Calculated properties

| compound | space group | case | functional | remark | result |
|---|---|---|---|---|---|
| MoO3 | - | sheet, +0.75% biaxial strain in its plane | DFT (PBEsol) | - | directional harmonic mean hole mass ⟨1/m_h*⟩⁻¹ 1.210 m0; total energy per atom referenced to zero strain 0.760 meV/atom; mean normal membrane stress (tension positive) 1.260 N/m |
| barium orthoplumbate | Pbam | - | RPBE | - | directional harmonic mean hole mass ⟨1/m_h*⟩⁻¹ 2.001 m0 |
| BiAlO3 | I4/mcm | using the InAlO3 cell parameters | DFT (PBEsol) | - | directional harmonic mean hole mass ⟨1/m_h*⟩⁻¹ 1.114 m0 |
| InGa4AlN6 | P3m1 | - | MS2 | - | directional harmonic mean hole mass ⟨1/m_h*⟩⁻¹ 0.593 m0 |
| cubic barium titanate | - | -0.5% axial strain in the [110] direction | DFT (PBEsol) | doubtful | directional harmonic mean hole mass ⟨1/m_h*⟩⁻¹ 1.143 m0 |
| GaAlAsP | Pm | -3% uniaxial strain along [010] | DFT (PBEsol) | - | directional harmonic mean hole mass ⟨1/m_h*⟩⁻¹ 0.219 m0; total energy per atom referenced to zero strain 7.764 meV/atom; σ_uniaxial (tensile > 0) -3.842 GPa |
| MgZn2O3 | Cm | +2.4% [100] uniaxial strain, lateral dimensions fixed | DFT-LDA | - | directional harmonic mean hole mass ⟨1/m_h*⟩⁻¹ 0.656 m0 |
| In3GaTe2Se2 | P3m1 | - | r2SCAN+rVV10 | - | directional harmonic mean hole mass ⟨1/m_h*⟩⁻¹ 0.203 m0 |
| rubidium aluminate | Fd-3m | - | DFT-LDA | doubtful | directional harmonic mean hole mass ⟨1/m_h*⟩⁻¹ 1.410 m0 |
| InBN2 | P3m1 | - | r2SCAN meta-GGA | - | directional harmonic mean hole mass ⟨1/m_h*⟩⁻¹ 0.445 m0 |
| GaAl4As5 | R3m | - | DFT (PBE) | - | directional harmonic mean hole mass ⟨1/m_h*⟩⁻¹ 0.183 m0 |
| GeSi9 | R3m | - | GFN1-xTB (tight binding) | - | directional harmonic mean hole mass ⟨1/m_h*⟩⁻¹ 0.291 m0 |